Formula	System	Method	Remark	Result
an O vacancy near the interface of Al2O3 on Ge(001)	0.6 Å into the amorphous Al2O3 from interface 2, the lower (001) face of Ge against Al2O3, at a site bonded to 1 Al + 2 Ge	HSE06 hybrid DFT	one site in one model; this method missed its lab check	A_iso(73Ge) of the atom with the highest spin population, q = -1 -216.0 MHz
V_O carrying 2 extra H atoms near the GeO2/Ge(001) heterointerface	0.4 Å into the amorphous GeO2 from interface 1	HSE06 hybrid DFT	one site in one model; this method missed its lab check	A_iso(73Ge) of the atom with the highest spin population, q = +1 -171.8 MHz